With r2SCAN, we obtain for a complex of an interstitial hydrogen atom and a phosphorus substitutional on tellurium (H_i–P_Te) in cubic cadmium telluride (charge 0, C3v symmetry) (remark: the structure may be metastable in r2SCAN) a H-P bond distance at the defect in the 64-site cell with one k-point of 1.426 Å and a net spin magnetic moment of 0 μ_B.

With rev-vdW-DF2//r²SCAN+rVV10, we obtain for the etch step (*O)SiF3 + HCl(g) → *OH + SiClF3(g) (HCl breaking the last Si-O back bond; once the site has reacted with 2 HF) on α-cristobalite SiO2(101) with 4.9 NH2 per nm² (1.63 nm² cell) (remark: not checked against measurements; a better way to the gas may need less; the surface is metastable, as it has a lower form) a desorption energy of the gas-phase product of 0.40 eV.

Calculations on a ferroelectric o-phase (Pca21) ZrO2 (001) layer between two grounded Ti-terminated TiN (111) contacts (8 cation planes thick, rock-salt TiN strained to fit the film, abrupt single-domain model, polarization counted from cubic fluorite, with 1/2 O removed for each outermost cation at its top interface, polarized toward the top interface, at the interface that the polarization points toward) with r²SCAN+rVV10 (remark: not checked against measurements; the film reconstructed here) yield a vertical distance between the outermost film cations and the electrode's surface plane of 2.54 Å, a first-layer buckling of the electrode of 0.15 Å, a Q_Bader/A of the electrode's nearer half of 2.86 e/nm², a mean Bader charge on the outermost oxygen atoms of the film of -1.46 e and a height of the film's outermost O atom relative to its last cation plane of 1.24 Å.

With HSE06, we obtain for Ir on Li's site in ferroelectric LiNbO3 (R3c) a nearest-neighbour Ir–O distance, charge state +6 of 1.80 Å, an off-center distance of the Ir dopant, charge state +6 of 0.22 Å, a nearest-neighbour Ir–O distance, charge state +5 of 1.88 Å, an off-center distance of the Ir dopant, charge state +5 of 0.22 Å, a nearest-neighbour Ir–O distance, charge state +4 of 1.87 Å and an off-center distance of the Ir dopant, charge state +4 of 0.23 Å.

Calculations on a Ga atom (bonded to 6 O at 1.89 to 2.17 Å) in amorphous In-Ga oxide (In:Ga = 1:5) (defect-free, quenched sample 3) with HSE06 on r²SCAN geometries (remark: such values missed their lab check; a learned potential made the glass) yield a ⁷¹Ga NMR quadrupolar coupling parameter C_Q of -17.9 MHz.

Calculations on a Cu adatom on Fe(100) with RPBE yield a nearest Fe neighbor distance in the transition-state geometry of the most favorable hop of 2.40 Å, an adatom height at the transition state of the easiest hop, relative to the clean surface's outermost atom of 1.98 Å, a Bader charge in the transition state (TS) of the easiest hop of -0.22 e and an absolute Hirshfeld spin moment of the adatom at the saddle point of the easiest hop of 0.13 μ_B.

With r2SCAN, we obtain for oxygen vacancy near the a-HfO2/a-SiO2 interface (5.5 Å into the amorphous SiO2 from interface 1) (remark: one site in one model; shallow levels aren't counted) a stable charge state at the VBM of amorphous HfO2 of 2 e and a most stable charge state when EF lies at the CBM of a-HfO2 of 0.00 e.

Calculations on an O atom (bonded to 2 Si at 1.64 to 1.66 Å with an angle of 142°; 3.2 Å from the defect's centre; at the Si/SiO2 interface at the channel's upper face) at interstitial H (charge -1; 2.8 Å into the amorphous SiO2 from the Si/SiO2 interface at the channel's upper face) in a stack of ZrO2/SiO2/Si(001) with HSE06 ΔSCF (remark: atoms' shifts narrowly missed their lab check; one small model of the interface; atoms move off their sites) yield an O 1s binding energy shift with respect to the same atom without the defect of -0.11 eV.

Calculations on an In atom (bonded to 5 O; 3.98 Å from the defect) at an O vacancy with one H 3.7 Å away (charge -1; as H on metal; the missing O was bonded to 1 In and 2 Zn; the metals nearest to the vacant site are Zn at 1.7 Å, In at 1.8 Å, Zn at 1.8 Å, Zn at 3.0 Å and In at 3.4 Å) in amorphous ternary oxide containing indium and zinc in a mole ratio of 2 to 1 with LAK on r²SCAN geometries (remark: such values missed their lab check, which had only other elements; a learned potential made the glass; it may ionize in a larger cell; metals trap two of the electrons, and in HSE06 such forms are almost never as stable as charge +1) yield a C_Q (e²qQ/h) of ¹¹⁵In of -110 MHz.

With LAK with a full core hole on r²SCAN geometries, we obtain for an O atom (neighbours Ga at 1.86 Å (which has 4 O), Zn at 1.99 Å (4 O), Zn at 2.09 Å (4 O), In at 2.18 Å (6 O)) in amorphous indium gallium zinc oxide with an atomic ratio of In:Ga:Zn = 2:1:3 (defect-free, quenched sample 7, 1 eV broadening, energy scale calibrated to ZnO's measured peak) (remark: not checked against measurements; a learned potential made the glass) an O K-edge XANES peak cross-section (only peak) of 1.35 Mb.

With RPBE at r²SCAN's lattice, we obtain for a complex of an interstitial oxygen atom and a scandium substitutional on silicon (O_i–Sc_Si) in 4H-silicon carbide (4H polytype, charge -3, Cs symmetry, atom: the defect's O, with 3 Si and 1 Sc as neighbours) a highest local vibrational mode (LVM) frequency with only this atom allowed to move of 651 cm⁻¹.

With rev-vdW-DF2, we obtain for the reaction CH2CHCH2* → CH2CHCH* + H* on N/Ti-terminated TiN(100) (remark: not checked against measurements) an energy change of the surface reaction, each species adsorbed on its own of 1.73 eV.